{"formula": "TiFeRhAl", "sg": "F-43m, no. 216", "xc": "r2SCAN meta-GGA", "elastic constant (C11) [GPa]": 395, "elastic constant (C12) [GPa]": 121, "elastic constant (C44) [GPa]": 133}